{"formula": "hcp cobalt metal", "sg": "P63/mmc", "case": "point defect Pt_Co", "xc": "DFT-PBEsol", "remark": "the same calculation in RPBE missed its lab check", "lowest eigenvalue of the elastic dipole tensor (positive for lattice expansion) [eV]": 8.4, "median of the three elastic dipole tensor eigenvalues (positive when the crystal tends to expand) [eV]": 9.1, "P1 (elastic dipole principal values ordered P1 ≥ P2 ≥ P3, positive for dilatation of the crystal) [eV]": 9.1}
{"formula": "gaseous PhCHO⁻", "case": "doublet, anion of: benzaldehyde", "xc": "ωB97X-D3(BJ)", "net Hirshfeld charge on the O atom [e]": -0.42, "algebraically smallest Hirshfeld charge of an individual CH moiety [e]": -0.13, "most positive Hirshfeld charge on a single CH group [e]": -0.04, "partial charge (Hirshfeld) of the C not bound to any H [e]": -0.11, "Hirshfeld spin on O": 0.23, "lowest integrated Hirshfeld spin density on a single CH group": -0.02}
{"formula": "SiHN(C(CH3)(NCH3))(CH3) adsorbed on Ir(111)", "xc": "rev-vdW-DF2", "shortest N-Ir distance (adsorbate N, surface Ir) [angstrom]": 2.09, "shortest Si-Ir distance (adsorbate Si, surface Ir) [angstrom]": 2.30, "longest intra-adsorbate C-N bond length [angstrom]": 1.49, "r(C–C) within the adsorbate [angstrom]": 1.50, "N–Si bond length in the adsorbate [angstrom]": 1.94, "Si–H bond length in the adsorbate [angstrom]": 1.51}
{"formula": "amorphous Ga-Zn oxide (Ga:Zn = 2:1)", "case": "O atom (neighbours Ga at 1.84 Å (which has 3 O), Ga at 1.87 Å (4 O), Zn at 1.91 Å (4 O); 2.87 Å from the defect) at an O vacancy (charge +1; the missing O was bonded to 2 Ga and 1 Zn; nearest metals Ga at 1.7 Å, Ga at 1.8 Å, Zn at 2.2 Å, Zn at 3.0 Å and Ga at 3.0 Å)", "xc": "DFT-r2SCAN", "remark": "not checked against measurements; a learned potential made the glass; this form is never the stable one in HSE06", "¹⁷O isotropic hyperfine coupling constant [MHz]": -34.1, "principal ¹⁷O HFCC (smallest in magnitude) [MHz]": -24.2, "¹⁷O HFC tensor principal value of intermediate magnitude [MHz]": -24.5, "¹⁷O hyperfine principal value (largest in magnitude) [MHz]": -53.5}
{"formula": "amorphous In-Zn-O with In:Zn = 2:1", "case": "O atom (bonded to 3 In and 1 Zn; 2.73 Å from the defect) at an O vacancy (charge +2; the missing O was bonded to 3 In; nearest metals In at 2.1 Å, In at 2.6 Å, In at 3.4 Å, In at 3.5 Å and In at 3.5 Å)", "xc": "DFT-r2SCAN", "remark": "such values missed their lab check; a learned potential made the glass", "¹⁷O quadrupole coupling constant (C_Q) [MHz]": -2.96, "η (EFG)": 0.57}
{"formula": "clean copper (111) surface", "case": "reaction HfCp(NMe2)3 → Hf(C5H5)(NMe2)2* + NMe2* (HfCp(NMe2)3 = (cyclopentadienyl)tris(dimethylamido)hafnium) at a full inhibitor layer of pyrrole (bound by pyrrole → C4H4N* + ½ H2; 4.0 per nm²), less one molecule per cell,, 1.48 nm² slab cell, gas phase at 10 Pa", "xc": "transition-state theory on rev-vdW-DF2//r2SCAN+rVV10", "remark": "not checked against measurements; a surface atom is drawn up, over an unknown barrier; from a constrained structure, not a true saddle; the inhibitors move aside, over an unknown barrier; with estimated vibrations", "lg(k/s⁻¹) for the reaction starting from the adsorbed state, 250 °C": -5.1}
{"formula": "HF-induced Si–O scission of Si(NH2)3-OSiH3 (SiON cluster model) in water", "case": "3 added explicit waters, c(etchant) = 1 mol/L, along the associative path", "xc": "PBE0-D3(BJ)/SMD//B3LYP-D4", "remark": "this method missed its lab check", "ΔG(INT3, adduct) vs. separated reactants at 25 °C [kJ mol⁻¹]": -59.8, "Gibbs free energy change at 25 °C on going from the separated reactants to transition state 4 (breaking of the Si-O bond) [kJ mol⁻¹]": 5.4, "Gibbs free energy of the product complex relative to the separated reactants at 25 °C [kJ mol⁻¹]": -65.8}
{"formula": "V_O defect in a stack of a-ZrO2 sandwiched between TiN(001) electrodes, with added O at an areal density of 5.2 nm⁻²", "case": "in the a-ZrO2 dielectric, 4.1 Å from the terminating plane of the electrode at interface 1, first shell of 3 Zr, density per area 8.6×10¹³ cm⁻²", "xc": "DFT-r2SCAN", "remark": "one site in one model; only metastable here", "electron transfer to the electrode from the defect (QTAIM/Bader), number of electrons": 0.69, "d_min(Zr–Zr) across the vacancy [angstrom]": 3.53}
{"formula": "cubic gold dialuminide", "sg": "Fm-3m", "case": "point defect N_i, minimum-energy position, for NH3 decomposing to dissolved N and free H2", "xc": "r2SCAN+rVV10 on rescaled r2SCAN geometries", "remark": "not checked against measurements", "dissolution energy neglecting zero-point vibrations [eV]": 2.26, "solution energy E_sol with r²SCAN ZPE [eV]": 1.82}
{"formula": "reaction TiF4* + Si* → TiF3* + SiF* on Si-terminated C49-TiSi2(021) (axes a < c < b)", "xc": "RPBE//rev-vdW-DF2", "remark": "this method puts whole depositions too far uphill; the surface itself rearranges", "ΔE of reaction with adsorbates at infinite separation [eV]": -0.46}
{"formula": "α-cristobalite SiO2(101) with 4.9 NH2 per nm²", "case": "band of the free N-H stretch of weakly hydrogen-bonded NH2 bonded to Hf and Si (one mode per cell) at the reacting site after the step N-H* + Hf(NEtMe)4 → N-Hf(NEtMe)3* + HNEtMe, 1.6 nm² cell", "xc": "DFT-PBEsol", "remark": "such values missed their lab check in r2SCAN+rVV10; one of several forms of this termination; the product may have lower forms", "harmonic vibrational wavenumber ν̃ [cm-1]": 3333}
{"formula": "H2S adsorbed on β-Si3N4(0001) with 6.0 NH2 and 6.0 NH per nm²", "case": "coverage 0.67 per nm², intact", "xc": "RPBE-D3//r2SCAN+rVV10", "remark": "not checked against measurements", "electronic adsorption energy ΔE_ads, exothermic negative [eV]": -0.33}
{"formula": "cubic nickel disilicide", "sg": "Fm-3m", "case": "silicon atoms randomly occupying nickel lattice sites, 5.8 defects per 100 lattice sites, i.e. 17% of the Ni sublattice, static lattice, directionally averaged", "xc": "LDA + Kubo-Greenwood on PBEsol geometries", "remark": "not checked against measurements; a cell changed shape, which a film might not allow", "electrical resistivity in the T → 0 limit [uOhm cm]": 70.8, "residual electrical resistivity normalized by defect concentration [μΩ cm per % of sites]": 12}
{"formula": "clean TiO2 anatase (101)", "case": "etch step *Ti + *OH + HBr(g) → *Ti-Br + H2O(g) (HBr turning OH into H2O; once the site has reacted with 1 HBr), 1.16 nm² slab model", "xc": "r2SCAN+rVV10", "remark": "charges from the smooth valence density", "partial charge (Bader) on the reacting oxygen at the transition state [e]": -1.28, "partial charge (Bader) on the reacting bromine at the transition state [e]": -0.36, "partial charge (Bader) on the reacting hydrogen at the transition state [e]": 0.36}
{"formula": "gaseous IrCp2⁻", "case": "anion of: bis(cyclopentadienyl)iridium", "xc": "ωB97M-V//ωB97X-D3(BJ)", "ground state multiplicity M": 1}
{"formula": "polar Pca2₁ HfO2 with cation-site Gd and anion-site F fractions of 3.12% and 1.56% respectively", "case": "stress-free, one Hf31GdO63F SQS, monodomain, 1 = long axis, 3 = polarization direction with fluorite as the nonpolar reference", "xc": "DFT-HSE06", "remark": "not checked against measurements", "piezoelectric stress coefficient e33 [C m⁻²]": -1.30, "piezoelectric stress coefficient e31 [C m⁻²]": -1.85, "piezoelectric stress coefficient e32 [C m⁻²]": -1.40, "piezoelectric stress coefficient e15 [C m⁻²]": -0.31, "piezoelectric stress coefficient e24 [C m⁻²]": 0.53}
{"formula": "an isolated pair of neutral Na atoms", "case": "lowest electronic state found, classical scattering by the repulsive part of the potential, by centre-of-mass energy", "xc": "scalar-relativistic CCSD(T)", "remark": "not checked against measurements", "momentum-transfer cross section at 100 eV [Å²]": 2.30, "momentum-transfer cross section at 300 eV [Å²]": 1.17, "momentum-transfer cross section at 1000 eV [Å²]": 0.468, "momentum-transfer cross section at 3000 eV [Å²]": 0.186}
{"formula": "monoclinic ZrO2", "sg": "P21/c", "case": "In on Zr's site, charge -1, no free-carrier scattering, averaged over directions", "xc": "r2SCAN + T-matrix and Boltzmann transport", "remark": "this method missed its lab check on dopants that give free carriers; the defect's scattering is probably a little low; the host's anharmonic force constants fit less well than usual", "lattice thermal conductivity (LTC) with 1 × 10^17 defects/cm^3 at room temperature [W/(m·K)]": 10.8, "κL at room temperature with 1 × 10¹⁸ defects/cm³ [W/(m·K)]": 10.8, "phonon contribution to the thermal conductivity at room temperature with 1 × 10¹⁹ defects per cm³ [W/(m·K)]": 10.7, "lattice thermal conductivity at room temperature for a defect concentration of 1 × 10²⁰ cm⁻³ [W/(m·K)]": 10.1, "kL (300 K, defect conc. 1e21 cm⁻³) [W/(m·K)]": 7.37}
{"formula": "amorphous In-Ga-Zn oxide (In:Ga:Zn = 2:1:1)", "case": "O atom (bonded to 2 In and 1 Ga; 2.66 Å from the defect) at interstitial H (charge +1; as a hydroxyl; nearest metals In at 2.6 Å, In at 2.7 Å, In at 2.7 Å, Zn at 2.8 Å and Ga at 3.2 Å)", "xc": "DFT-r2SCAN", "remark": "such values missed their lab check; a learned potential made the glass", "¹⁷O quadrupole coupling constant (C_Q) [MHz]": 3.70, "η (EFG)": 0.60}
{"formula": "the reaction N2H4* → NH2NH* + H* on Mo(110) precovered with 7.1 NH per nm²", "case": "1.12 nm² cell", "xc": "optB88-vdW//rev-vdW-DF2", "remark": "the same calculation in rev-vdW-DF2 missed its lab check on clean surfaces' barriers; the layer has a lower arrangement that the search missed; the layer rearranges into a higher form than its reference, and a lower one may exist; the search may have missed a lower arrangement of the layer; any barrier to entering the layer is left out", "Ea,app (from the gas-phase reactant) [eV]": -0.38}
{"formula": "the aqueous conversion of [TaF4(OH)2]⁻ (octahedral, singlet) to [TaOF4(H2O)]⁻ (octahedral, singlet)", "case": "balanced by liquid water", "xc": "PBE0-D3(BJ)/SMD//B3LYP-D4 with no outer waters", "remark": "not checked against measurements", "standard-state Gibbs free energy change (25 °C) [kJ mol⁻¹]": 9.6}
{"formula": "Si(111), with one H on each top Si atom", "case": "surface Si atom (bonded to 3 Si, and to O of the adsorbate; level with the adsorbate-free surface's top heavy atom) beside reacted acetylacetone (enol) (turned into C5H9O2 (with H from the slab, on Si)), coverage 0.87 per nm²", "xc": "r2SCAN ΔSCF on r2SCAN+rVV10 geometries", "remark": "other products may be lower", "Si 2p3/2 XPS binding energy referred to the vacuum level of the surface before adsorption and calibrated to a single measured peak [eV]": 104.78, "Si 2p3/2 BE shift from the substrate signal [eV]": 0.79, "initial-state component of the Si 2p3/2 binding energy shift with respect to the substrate line [eV]": 0.47, "Si 2p3/2 final-state shift vs. the substrate line [eV]": 0.32}
{"formula": "body-centred cubic W(110) / O / body-centred cubic W(110) stack with O at 7 × 10¹⁴ cm⁻²", "case": "stack order bottom → top, close-packed rows ∥", "xc": "LAK + Landauer transport", "remark": "the same calculation in r2SCAN missed its lab check on sharp joins of pure metals; an idealized interface", "resistance-area product [fΩ m²]": 0.924, "electron reflection coefficient R (mean) [%]": 39.2, "area-normalized Landauer conductance [×10¹⁵ S/m²]": 0.4238}
{"formula": "Ni solute atom at the [0001]-tilt Σ7 (21-30) symmetric GB in hexagonal close-packed Ru", "case": "areal solute density 1/0.61 nm⁻²", "xc": "RPBE", "remark": "only its sign in r2SCAN was checked against measurements; the host has moments that may be an artifact", "Rice-Wang embrittlement energy per solute atom, signed negative for embrittlers and positive for cohesion enhancers, solute not redistributed after cleavage [eV]": -0.22}
{"formula": "LaPd", "sg": "Cmcm", "case": "r2SCAN structure, axes a < c < b", "xc": "HSE06 + Boltzmann transport with a constant mean free path", "remark": "the same calculation in r2SCAN missed its lab check", "normal Hall coefficient at 295 K (low field along a, negative for n-type conduction) [×10⁻¹⁰ m³/C]": -1.08, "ordinary RH (B ∥ b, B → 0, 295 K) [×10⁻¹⁰ m³/C]": 0.686, "low-field ordinary Hall coefficient RH at 295 K for B ∥ c [×10⁻¹⁰ m³/C]": 0.265, "ordinary RH at 295 K (low-field limit, directional average, negative if electron-like) [×10⁻¹⁰ m³/C]": -0.043}
{"formula": "dissociative attachment process e + C2F5 → F⁻ + C2F4 in the gas phase", "case": "parent molecule: pentafluoroethyl radical", "xc": "r2SCAN-D4//ωB97X-D3(BJ)", "remark": "not checked against measurements", "thermodynamic threshold (T = 0 K) [eV]": 0.05}
{"formula": "gaseous dichlorobis(cyclopentadienyl)hafnium (HfCp2Cl2)", "case": "Hf atom (bonded to 2 Cl and 10 C), free molecule", "xc": "PBEsol ΔSCF on r2SCAN+rVV10 geometries", "remark": "its lab check passed, but lacked some of these elements; less sure for a transition metal in a compound", "hafnium 4f7/2 core-electron binding energy shift (ΔCEBE) from Hf bonded to 4 Cl in gaseous HfCl4 [eV]": -1.94}
{"formula": "gaseous ZrCl2(NMe2)2", "case": "name: dichlorobis(dimethylamido)zirconium", "xc": "ωB97X-D3(BJ)", "net Hirshfeld charge on the Zr atom [e]": 0.62, "lowest net atomic charge on Cl from Hirshfeld population analysis [e]": -0.26, "highest Hirshfeld charge on any Cl atom [e]": -0.24, "net Hirshfeld charge of each dimethylamido group [e]": -0.06}
{"formula": "a single W adatom on Ti(0001)", "case": "unreacted with the surface", "xc": "RPBE", "remark": "the same calculation in r2SCAN+rVV10 missed its lab check; the slab's magnetism may be an artefact", "Eb = E_slab + E_atom − E_slab+atom [eV]": 5.40}
{"formula": "Si-O hydrolysis step in acidic wet etching of SiO2 (modeled by the Si(OSiH3)2F-OSiH3 cluster) with aqueous H3O⁺", "case": "3 added explicit waters, c(etchant) = 1 mol/L, along the associative path", "xc": "r2SCAN-D4/SMD//B3LYP-D4", "remark": "this method missed its lab check; probably too high, as the hydronium must stay beside the bond", "overall free-energy barrier ΔG‡ (25 °C, largest climb from the reactants or any earlier minimum) [kJ mol⁻¹]": 101.5, "log10 of the per-bond transition state theory rate in s⁻¹ at 25 °C in 1 M etchant": -5.0}
{"formula": "ligand-transfer intermediate in the gas-phase reaction MoO2Br2 + BH3 → MoH(O)2Br + BH2Br", "case": "singlet, whose only reacting bonds are the old Mo-Br and the new Mo-H, off the path", "xc": "ωB97X-D3(BJ)", "d(B–Br) for the bond formed by the reaction [angstrom]": 4.43, "MBO(B–Br) for the bond formed during the reaction": 0.00}
{"formula": "amorphous InGaZnO_x (In/Ga/Zn molar ratio 1/2/1)", "case": "Ga atom (bonded to 4 O at 1.81 to 1.88 Å), pristine, quenched model 4", "xc": "HSE06 on r2SCAN geometries", "remark": "such values missed their lab check; a learned potential made the glass", "⁷¹Ga NMR quadrupolar coupling parameter C_Q [MHz]": 12.8}